| formula | system | functional | remark | activation barrier with respect to the separately adsorbed reactants [eV] |
|---|---|---|---|---|
| CHCHCCHO* + O* → CHCHCCO* + OH* step on the (111) surface of Ir | - | optB88-vdW//rev-vdW-DF2 | the same calculation in rev-vdW-DF2 missed its lab check | 1.97 |
| N₂H₄* + I* → NH₂NH* + HI* step on the (111) surface of Mo | - | r2SCAN+rVV10//rev-vdW-DF2 | the same calculation in rev-vdW-DF2 missed its lab check | 2.59 |
| reaction MoCl* + H* → Mo* + HCl* on Si-terminated Mo₅Si₃(110) | - | RPBE//rev-vdW-DF2 | the saddle is mainly another motion than the bond's breaking | 2.39 |
| surface step AlH(CH₃)₂* + RhF₆* → AlH(CH₃)₂F* + RhF₅* on the Al/Rh-terminated (110) face of RhAl | - | optB88-vdW//rev-vdW-DF2 | the same calculation in rev-vdW-DF2 missed its lab check; a bond is so stretched that an adsorbate may be little more than its pieces; only an estimate, as no saddle converged | 0.10 |
| surface reaction Ta(CH₃)F₄_ads + H_ads → TaF₄_ads + CH₄_ads on Al-terminated Al₃Ta(110) | - | r2SCAN+rVV10//rev-vdW-DF2 | the same calculation in rev-vdW-DF2 missed its lab check; a lower minimum lies just before the saddle | 0.48 |
| reaction Rh(MeCp)* + H* → Rh* + MeCpH* on Rh(211) | MeCpH: 1-methylcyclopentadiene | r2SCAN+rVV10//rev-vdW-DF2 | the same calculation in rev-vdW-DF2 missed its lab check; the saddle is only one stage's, and another may be higher; the barrier may be too low, as DFT didn't follow the whole path; DFT didn't follow the whole path; the slab's lower magnetic state isn't used | 1.55 |
| the reaction Ru(C2H5)Cp(CO)2* + O* → Ru(C2H5)Cp(CO)* + CO2* on Ru(0001) precovered with 5.0 O per nm² | 1.59 nm² cell | r2SCAN+rVV10//rev-vdW-DF2 | the same calculation in rev-vdW-DF2 missed its lab check on clean surfaces' barriers; the barrier may be too low, as DFT didn't follow the whole path; DFT didn't follow the whole path | 1.47 |
| the reaction 2 NH2* → NH3* + NH* on Mo/N-terminated β-Mo2N(001) | - | rev-vdW-DF2 | this method missed its lab check; the barrier may be too low, as DFT didn't follow the whole path | 0.71 |
| surface step AlH(CH₃)₂Cl* + Cu* ⟶ AlH(CH₃)Cl* + Cu(CH₃)* on θ-CuAl₂(001) terminated by Al | - | RPBE//rev-vdW-DF2 | an adsorbate has partly split; the surface itself rearranges; further bonds break past the saddle | 0.91 |
| surface step CuH* + H* → Cu* + H₂* on the Cu(111) surface | - | r2SCAN+rVV10//rev-vdW-DF2 | the same calculation in rev-vdW-DF2 missed its lab check | 0.86 |
| reaction tmeda* + O* → CH3N(CH3)CH2CHN(CH3)CH3* + OH* on Co(0001) | tmeda: tetramethylethylenediamine | r2SCAN+rVV10//rev-vdW-DF2 | the same calculation in rev-vdW-DF2 missed its lab check; a lower path, on which other bonds change too, may exist | 1.32 |
| reaction TiNCl* + H* → TiN* + HCl* on N/Ti-terminated TiN(100) | - | r2SCAN+rVV10//rev-vdW-DF2 | the same calculation in rev-vdW-DF2 missed its lab check; freeing the products takes more than this barrier; a lower minimum lies just before the saddle; only an estimate, as no saddle converged; a reactant or product has no intact minimum | 2.52 |